Calculated properties

formula & space group & method & bulk modulus [GPa] \\
\hline
Ta$_{2}$MoMn & Fm-3m, cubic & DFT (r2SCAN) & 223 \\
Ca2RhAu & P4/mmm & DFT (r2SCAN) & 64 \\